Relaxed structures from a DFT study of Au on Ga's site at the Ga core of the 30° Shockley partial in GaAs (F-43m)

They can include metastable forms and reference structures, such as a clean host or a free molecule. Learned potentials proposed many of the starting structures, and made any amorphous part.

The defect in the perfect supercell (As288AuGa287, charge +2), relaxed in r2SCAN:
576
Lattice="20.8284 -19.6372 0 20.8284 19.6372 0 0 0 16.0337" pbc="T T T"
As 20.827 -17.184 -0.001
Ga 23.143 -16.369 0.002
As 23.138 -13.914 0.005
Ga 18.515 -13.091 0.001
Ga 25.453 -13.1 0.009
As 18.513 -10.636 0.002
As 25.445 -10.645 0.012
Ga 13.885 -9.819 0
Ga 20.827 -9.818 0.006
Ga 27.758 -9.83 0.019
As 13.886 -7.364 0.001
As 20.827 -7.363 0.006
As 27.735 -7.376 0.027
Ga 30.049 -6.565 0.044
Ga 9.257 -6.548 -0.002
Ga 16.2 -6.545 0.003
Ga 23.141 -6.544 0.009
As 9.258 -4.093 0
As 16.2 -4.09 0.004
As 23.142 -4.09 0.006
As 30.09 -4.106 -0.002
Ga 11.572 -3.275 0.002
Ga 18.513 -3.271 0.004
Ga 25.456 -3.273 0.005
As 4.628 -0.821 0
As 11.571 -0.82 0.004
As 18.514 -0.816 0.004
As 25.457 -0.819 0.002
Ga 6.943 -0.006 0.002
Ga 13.885 -0.003 0.005
Ga 20.827 0.002 0.003
As 6.94 2.448 0.005
As 13.884 2.454 0.007
As 20.827 2.456 0.003
Ga 9.254 3.26 0.008
Ga 16.197 3.272 0.004
Ga 23.141 3.274 0
As 9.25 5.715 0.013
As 16.197 5.73 0.006
As 23.141 5.728 -0.001
Ga 11.564 6.524 0.017
Ga 18.511 6.547 0.002
As 11.56 8.98 0.026
Ga 13.874 9.789 0.035
As 13.84 12.23 0.059
Ga 19.672 -16.365 2.003
As 19.669 -13.91 2.005
As 26.609 -13.916 2.013
Ga 15.043 -13.091 2.003
Ga 21.983 -13.094 2.009
As 15.042 -10.636 2.004
As 21.98 -10.639 2.011
As 28.919 -10.646 2.02
Ga 10.414 -9.82 2.002
Ga 17.357 -9.818 2.007
Ga 24.293 -9.822 2.017
As 10.415 -7.365 2.002
As 17.357 -7.363 2.008
As 24.286 -7.368 2.018
As 31.225 -7.374 2.037
Ga 33.539 -6.564 2.041
Ga 12.729 -6.547 2.005
Ga 19.67 -6.543 2.01
Ga 26.594 -6.546 2.031
As 5.785 -4.094 2.001
As 12.729 -4.092 2.006
As 19.671 -4.089 2.01
As 26.613 -4.093 2.01
As 33.555 -4.105 1.989
Ga 8.1 -3.276 2.004
Ga 15.043 -3.273 2.007
Ga 21.985 -3.271 2.009
Ga 28.93 -3.279 2.004
Ga 35.866 -3.276 1.99
As 1.155 -0.82 2.001
As 8.099 -0.823 2.007
As 15.042 -0.818 2.009
As 21.985 -0.817 2.008
As 28.929 -0.823 2
As 35.871 -0.82 1.995
Ga 3.472 -0.003 2.004
Ga 10.413 -0.007 2.009
Ga 17.356 0.001 2.008
Ga 24.299 0.001 2.005
Ga 31.243 -0.01 1.994
Ga 38.185 0 1.998
As 10.412 2.448 2.012
As 31.245 2.449 1.993
As 3.469 2.451 2.006
As 17.355 2.456 2.009
As 24.298 2.455 2.004
As 38.185 2.455 2
Ga 5.784 3.266 2.01
Ga 12.725 3.261 2.014
Ga 19.669 3.274 2.007
Ga 26.612 3.272 2.001
Ga 33.557 3.272 1.999
As 12.726 5.717 2.019
As 19.669 5.729 2.005
As 26.613 5.726 2.001
As 33.557 5.728 1.999
Ga 8.094 6.536 2.017
Ga 15.04 6.525 2.017
Ga 21.984 6.546 2.003
Ga 28.926 6.544 2
As 15.046 8.979 2.033
As 21.983 9.001 2
As 28.928 8.998 2
Ga 10.403 9.808 2.027
Ga 17.351 9.818 2.001
Ga 24.298 9.818 2
As 17.335 12.273 1.986
As 24.297 12.272 1.997
Ga 19.661 13.095 1.986
Ga 26.613 13.09 1.999
As 19.665 15.547 1.993
Ga 21.984 16.365 1.997
As 20.828 -17.183 4.007
Ga 23.142 -16.366 4.01
As 16.199 -13.908 4.006
As 23.14 -13.912 4.013
Ga 18.514 -13.091 4.01
Ga 25.453 -13.096 4.016
As 11.572 -10.637 4.005
As 18.512 -10.636 4.011
As 25.452 -10.641 4.019
Ga 13.886 -9.818 4.008
Ga 20.826 -9.818 4.016
Ga 27.764 -9.824 4.024
As 13.887 -7.363 4.01
As 20.824 -7.364 4.017
As 27.76 -7.368 4.027
Ga 9.257 -6.548 4.006
Ga 16.201 -6.544 4.012
Ga 23.136 -6.543 4.023
Ga 30.07 -6.549 4.037
As 9.257 -4.094 4.008
As 16.2 -4.089 4.013
As 23.143 -4.09 4.015
As 30.084 -4.094 4.011
As 37.026 -4.089 3.996
Ga 4.629 -3.274 4.005
Ga 11.571 -3.276 4.01
Ga 18.514 -3.27 4.014
Ga 25.456 -3.271 4.013
Ga 32.396 -3.275 3.993
As 4.628 -0.821 4.008
As 11.571 -0.822 4.013
As 18.513 -0.815 4.014
As 25.457 -0.818 4.01
As 32.401 -0.82 3.997
As 39.342 -0.817 4.001
Ga 0 0.001 4.005
Ga 6.942 -0.004 4.011
Ga 13.884 -0.004 4.014
Ga 20.827 0.002 4.012
Ga 27.77 -0.002 4.006
Ga 34.715 0.001 3.999
As 6.941 2.45 4.013
As 13.885 2.451 4.018
As 20.827 2.456 4.011
As 27.771 2.452 4.004
As 34.715 2.456 4.002
Ga 9.255 3.267 4.016
Ga 16.198 3.265 4.016
Ga 23.141 3.273 4.008
Ga 30.085 3.268 4
Ga 37.029 3.274 4.004
As 9.254 5.722 4.019
As 16.201 5.72 4.022
As 23.141 5.728 4.007
As 30.087 5.724 4.001
Ga 11.567 6.538 4.022
Ga 18.512 6.545 4.009
Ga 25.456 6.544 4.005
Ga 32.4 6.545 4.004
As 11.567 8.993 4.027
As 18.512 9.001 4.008
As 25.456 8.998 4.004
Ga 13.88 9.81 4.026
Ga 20.827 9.82 4.003
Ga 27.77 9.816 4.004
As 13.887 12.264 4.032
As 20.821 12.273 3.994
As 27.771 12.27 4.003
Ga 16.195 13.095 3.997
Ga 23.14 13.094 3.997
As 23.14 15.546 4.001
Ga 18.513 16.367 3.999
Ga 19.672 -16.363 6.011
As 19.671 -13.909 6.013
As 26.613 -13.912 6.019
Ga 15.044 -13.089 6.01
Ga 21.985 -13.092 6.016
As 15.043 -10.635 6.013
As 21.984 -10.637 6.019
As 28.926 -10.639 6.025
Ga 10.414 -9.819 6.009
Ga 17.357 -9.816 6.015
Ga 24.297 -9.82 6.023
As 10.414 -7.365 6.011
As 17.358 -7.362 6.018
As 24.298 -7.365 6.025
As 31.239 -7.365 6.033
Ga 12.728 -6.546 6.013
Ga 19.672 -6.542 6.021
Ga 26.61 -6.545 6.03
Ga 33.547 -6.539 6.013
As 5.786 -4.093 6.009
As 12.728 -4.092 6.015
As 19.672 -4.088 6.019
As 26.614 -4.091 6.019
As 33.557 -4.087 5.997
Ga 8.101 -3.275 6.011
Ga 15.042 -3.273 6.017
Ga 21.986 -3.27 6.019
Ga 28.927 -3.272 6.015
Ga 35.871 -3.269 5.999
As 1.159 -0.817 6.008
As 8.1 -0.821 6.014
As 15.042 -0.818 6.019
As 21.985 -0.816 6.017
As 28.929 -0.818 6.011
As 35.872 -0.815 6.002
Ga 3.473 0 6.012
Ga 10.414 -0.003 6.016
Ga 17.355 0 6.019
Ga 24.299 0.001 6.014
Ga 31.24 0.003 6
Ga 38.187 0.003 6.005
As 3.472 2.454 6.014
As 10.413 2.451 6.019
As 17.356 2.457 6.023
As 24.299 2.455 6.013
As 31.243 2.457 6.004
As 38.186 2.457 6.008
Ga 5.785 3.27 6.017
Ga 12.726 3.269 6.021
Ga 19.67 3.274 6.016
Ga 26.613 3.271 6.01
Ga 33.557 3.276 6.005
As 12.726 5.724 6.025
As 19.67 5.729 6.015
As 26.614 5.725 6.009
As 33.557 5.73 6.008
Ga 8.097 6.542 6.023
Ga 15.039 6.54 6.023
Ga 21.985 6.546 6.011
Ga 28.927 6.543 6.006
As 15.044 8.995 6.027
As 21.984 9.001 6.008
As 28.928 8.998 6.008
Ga 10.41 9.816 6.029
Ga 17.355 9.82 6.011
Ga 24.299 9.819 6.008
As 17.363 12.274 5.997
As 24.299 12.272 6.002
Ga 19.676 13.097 6.001
Ga 26.615 13.091 6.006
As 19.674 15.549 6.002
Ga 21.988 16.367 6.006
As 20.831 -17.18 8.014
Ga 23.145 -16.364 8.018
As 16.201 -13.905 8.014
As 23.144 -13.909 8.02
Ga 18.516 -13.088 8.017
Ga 25.457 -13.093 8.023
As 11.571 -10.635 8.014
As 18.515 -10.634 8.019
As 25.457 -10.638 8.026
Ga 13.886 -9.817 8.016
Ga 20.83 -9.817 8.022
Ga 27.771 -9.82 8.029
As 13.885 -7.363 8.018
As 20.832 -7.362 8.026
As 27.775 -7.365 8.033
Ga 9.256 -6.547 8.014
Ga 16.199 -6.544 8.021
Ga 23.147 -6.542 8.028
Ga 30.088 -6.543 8.038
As 9.257 -4.093 8.017
As 16.2 -4.089 8.021
As 23.145 -4.09 8.024
As 30.089 -4.089 8.02
As 37.034 -4.085 8.001
Ga 4.633 -3.272 8.013
Ga 11.571 -3.275 8.019
Ga 18.513 -3.271 8.022
Ga 25.459 -3.271 8.023
Ga 32.398 -3.26 7.995
As 4.631 -0.818 8.015
As 11.571 -0.819 8.021
As 18.514 -0.816 8.023
As 25.457 -0.818 8.019
As 32.401 -0.808 8.004
As 39.346 -0.813 8.008
Ga 0.004 0.004 8.012
Ga 6.945 -0.001 8.018
Ga 13.884 -0.001 8.023
Ga 20.828 0.002 8.021
Ga 27.77 -0.001 8.016
Ga 34.716 0.008 8.004
As 6.944 2.453 8.021
As 13.884 2.456 8.026
As 20.828 2.457 8.02
As 27.771 2.454 8.014
As 34.716 2.461 8.009
Ga 9.257 3.271 8.023
Ga 16.196 3.274 8.027
Ga 23.142 3.274 8.017
Ga 30.082 3.276 8.007
Ga 37.031 3.278 8.011
As 9.257 5.727 8.026
As 16.198 5.734 8.03
As 23.142 5.728 8.016
As 30.085 5.73 8.011
Ga 11.569 6.546 8.028
Ga 18.513 6.546 8.02
Ga 25.456 6.545 8.013
Ga 32.4 6.548 8.011
As 11.57 9.002 8.032
As 18.514 9.002 8.016
As 25.456 8.999 8.013
Ga 13.883 9.821 8.027
Ga 20.829 9.821 8.013
Ga 27.77 9.816 8.012
As 13.897 12.274 7.993
As 20.84 12.274 8
As 27.77 12.271 8.012
Ga 16.207 13.099 7.998
Ga 23.151 13.095 8.007
As 23.147 15.547 8.009
Ga 18.52 16.37 8.005
Ga 19.677 -16.36 10.018
As 19.674 -13.905 10.021
As 26.616 -13.91 10.027
Ga 15.045 -13.088 10.017
Ga 21.989 -13.09 10.024
As 15.043 -10.633 10.021
As 21.987 -10.635 10.027
As 28.931 -10.636 10.033
Ga 10.413 -9.819 10.018
Ga 17.358 -9.816 10.023
Ga 24.303 -9.818 10.028
As 10.413 -7.365 10.02
As 17.357 -7.361 10.025
As 24.308 -7.364 10.036
As 31.26 -7.358 10.042
Ga 12.727 -6.546 10.022
Ga 19.671 -6.543 10.027
Ga 26.626 -6.543 10.036
Ga 33.575 -6.528 9.986
As 5.787 -4.092 10.018
As 12.728 -4.091 10.023
As 19.672 -4.088 10.027
As 26.619 -4.091 10.03
As 33.562 -4.075 9.996
Ga 8.101 -3.274 10.021
Ga 15.042 -3.273 10.025
Ga 21.986 -3.27 10.027
Ga 28.935 -3.274 10.026
Ga 35.879 -3.26 10.002
As 1.163 -0.814 10.015
As 8.101 -0.819 10.023
As 15.042 -0.817 10.027
As 21.986 -0.816 10.025
As 28.93 -0.818 10.021
As 35.876 -0.807 10.008
Ga 3.478 0.002 10.019
Ga 10.415 -0.002 10.025
Ga 17.355 0.001 10.027
Ga 24.299 0.001 10.024
Ga 31.237 0.014 10
Ga 38.192 0.009 10.011
As 3.474 2.456 10.021
As 10.414 2.455 10.027
As 17.356 2.458 10.029
As 24.299 2.455 10.021
As 31.242 2.466 10.012
As 38.189 2.462 10.015
Ga 5.788 3.272 10.024
Ga 12.726 3.273 10.03
Ga 19.671 3.275 10.024
Ga 26.613 3.273 10.019
Ga 33.558 3.279 10.011
As 12.726 5.733 10.034
As 19.67 5.73 10.024
As 26.613 5.727 10.018
As 33.558 5.734 10.016
Ga 8.1 6.545 10.03
Ga 21.985 6.547 10.02
Ga 28.927 6.544 10.017
Ga 15.036 6.552 10.036
As 15.039 9.018 10.037
As 21.985 9.001 10.019
As 28.928 8.999 10.018
Ga 10.416 9.823 10.037
Ga 17.357 9.824 10.021
Ga 24.299 9.819 10.017
As 17.386 12.277 9.986
As 24.3 12.273 10.016
Ga 19.694 13.1 10.004
Ga 26.614 13.091 10.018
As 19.682 15.552 10.007
Ga 21.996 16.37 10.013
As 20.833 -17.177 12.023
Ga 23.148 -16.363 12.025
As 16.202 -13.903 12.022
As 23.144 -13.908 12.028
Ga 18.518 -13.088 12.024
Ga 25.46 -13.093 12.031
As 11.571 -10.636 12.023
As 18.515 -10.633 12.027
As 25.457 -10.637 12.035
Ga 13.885 -9.818 12.024
Ga 20.83 -9.817 12.029
Ga 27.775 -9.821 12.037
As 13.885 -7.363 12.026
As 20.829 -7.362 12.031
As 27.789 -7.365 12.049
Ga 9.256 -6.547 12.024
Ga 16.199 -6.545 12.028
Ga 23.143 -6.543 12.033
As 9.258 -4.092 12.025
As 16.2 -4.089 12.029
As 23.144 -4.089 12.031
As 30.102 -4.091 12.033
As 37.045 -4.076 12.002
Ga 4.632 -3.273 12.023
Ga 11.571 -3.275 12.027
Ga 18.513 -3.271 12.03
Ga 25.458 -3.272 12.032
Ga 32.408 -3.242 11.991
As 4.631 -0.819 12.024
As 11.572 -0.819 12.029
As 18.514 -0.816 12.03
As 25.458 -0.818 12.027
As 32.401 -0.787 12.006
As 39.351 -0.807 12.015
Ga 0.011 0.007 12.019
Ga 6.945 -0.002 12.027
Ga 13.884 -0.001 12.031
Ga 20.828 0.002 12.029
Ga 27.771 0 12.024
Ga 34.72 0.014 12.01
As 6.944 2.454 12.029
As 13.885 2.456 12.033
As 20.828 2.456 12.028
As 27.771 2.454 12.023
As 34.717 2.468 12.016
Ga 9.258 3.271 12.031
Ga 16.197 3.275 12.032
Ga 23.142 3.274 12.025
Ga 30.083 3.272 12.02
Ga 37.034 3.28 12.018
As 9.258 5.729 12.035
As 16.197 5.735 12.035
As 23.141 5.728 12.025
As 30.085 5.728 12.022
Ga 18.512 6.55 12.028
Ga 25.455 6.546 12.022
Ga 32.399 6.546 12.021
Ga 11.57 6.552 12.039
As 11.569 9.017 12.048
As 18.511 9.005 12.026
As 25.456 9 12.022
Ga 20.827 9.822 12.022
Ga 27.77 9.817 12.022
Ga 13.875 9.862 12.05
As 13.923 12.327 11.967
As 20.827 12.276 12.018
As 27.771 12.272 12.022
Ga 16.23 13.108 11.98
Ga 23.143 13.093 12.021
As 23.144 15.547 12.02
Ga 18.532 16.377 12.009
Ga 30.128 -6.547 12.063
Ga 19.679 -16.36 14.027
As 19.672 -13.905 14.03
As 26.606 -13.919 14.037
Ga 15.044 -13.091 14.027
Ga 21.989 -13.091 14.033
As 28.905 -10.658 14.047
As 15.042 -10.635 14.029
As 21.984 -10.636 14.035
Ga 10.413 -9.82 14.027
Ga 17.357 -9.818 14.031
Ga 24.3 -9.82 14.038
As 10.414 -7.365 14.028
As 17.357 -7.362 14.032
As 24.299 -7.365 14.038
Ga 12.728 -6.547 14.03
Ga 19.671 -6.544 14.035
Ga 26.615 -6.545 14.042
Au 33.554 -6.548 14.023
As 5.786 -4.093 14.027
As 12.729 -4.091 14.031
As 19.671 -4.089 14.034
As 26.617 -4.092 14.035
As 33.584 -4.044 13.97
Ga 8.101 -3.275 14.029
Ga 15.042 -3.273 14.033
Ga 21.985 -3.271 14.034
Ga 28.933 -3.277 14.033
Ga 35.891 -3.245 13.998
As 1.157 -0.818 14.025
As 8.1 -0.82 14.031
As 15.043 -0.817 14.034
As 21.985 -0.817 14.033
As 28.929 -0.821 14.028
As 35.883 -0.788 14.015
Ga 3.474 -0.003 14.028
Ga 10.414 -0.004 14.033
Ga 17.356 0.001 14.034
Ga 24.299 0 14.031
Ga 31.242 -0.002 14.022
Ga 38.203 0.013 14.02
As 3.47 2.451 14.031
As 10.414 2.453 14.036
As 17.356 2.457 14.035
As 24.299 2.455 14.03
As 31.244 2.456 14.024
As 38.19 2.466 14.024
Ga 5.785 3.263 14.034
Ga 12.726 3.27 14.037
Ga 19.67 3.275 14.032
Ga 26.612 3.272 14.027
Ga 33.558 3.273 14.023
As 12.725 5.73 14.041
As 19.669 5.73 14.032
As 26.613 5.727 14.027
As 33.557 5.73 14.025
Ga 8.093 6.524 14.041
Ga 21.984 6.547 14.028
Ga 28.926 6.544 14.025
Ga 15.036 6.553 14.038
As 15.032 9.017 14.043
As 21.983 9.002 14.026
As 28.928 8.999 14.026
Ga 17.35 9.825 14.028
Ga 24.298 9.818 14.025
As 17.339 12.28 14.012
As 24.299 12.273 14.025
Ga 19.663 13.095 14.02
Ga 26.614 13.09 14.026
As 19.669 15.549 14.019
Ga 21.988 16.365 14.023
As 31.205 -7.403 14.109
Ga 10.393 9.79 14.062
As 16.199 -13.908 16.031
As 11.571 -10.637 16.031
As 37.013 -4.091 16.013
Ga 4.63 -3.275 16.03
Ga 32.412 -3.308 16.002
As 32.406 -0.83 16.017
As 39.341 -0.818 16.026
Ga 0.002 -0.002 16.03
Ga 27.77 -0.002 16.031
Ga 34.716 -0.002 16.025
As 27.77 2.453 16.031
As 34.714 2.456 16.027
Ga 30.083 3.271 16.028
Ga 37.031 3.273 16.03
As 30.085 5.726 16.029
Ga 25.455 6.545 16.031
Ga 32.399 6.545 16.03
As 18.509 9.003 16.031
As 25.456 8.999 16.03
Ga 20.825 9.819 16.029
Ga 27.77 9.817 16.03
As 20.822 12.274 16.023
As 27.771 12.271 16.03
Ga 16.151 13.09 16.002
Ga 23.141 13.092 16.026
As 23.141 15.545 16.028
Ga 18.509 16.363 16.021
